With r2SCAN+rVV10, we obtain for La3SnN (space group Pm-3m) an enthalpy of formation of -1.19 eV atom⁻¹.
With HSE06, we obtain for cubic TlInCl2 (space group Fm-3m) a calculated band gap Eg of 2.12 eV.
With r2SCAN, we obtain for Rh3Pt7H2 (space group R-3m) a crystallographic density Dx of 18.13 g/cm³, a decomposition energy (negative if stable) of 41 meV/atom, a crystal binding energy relative to isolated atoms of 5.05 eV atom⁻¹ and a total DOS at the Fermi energy of 1.18 per eV per atom.
With r2SCAN, we obtain for SrZn3O4 (space group I-42m) a me* of 0.28 m₀.